1. Sc3TiMnP5 [P4/nmm]: r²SCAN+rVV10 ρ 3.39 g/cm3, signed distance to the hull of all other phases (positive above) 237 meV/atom, cohesive energy 5.05 eV/atom, density of states at the Fermi level 0.32 per eV per atom
2. EuTa2S6 [P21/c]: r²SCAN ρ 5.69 g/cm3
3. Y2FeS5 [P21]: r²SCAN+rVV10 ρ 4.30 g/cm3, signed distance to the hull of all other phases (positive above) 55 meV/atom, cohesive energy 5.30 eV/atom, density of states at the Fermi level 0.10 per eV per atom
4. Au2InSn2Si3 [P-3m1]: r²SCAN ρ 7.64 g/cm3, signed distance to the hull of all other phases (positive above) 57 meV/atom, cohesive energy 3.78 eV/atom, density of states at the Fermi level 0.28 per eV per atom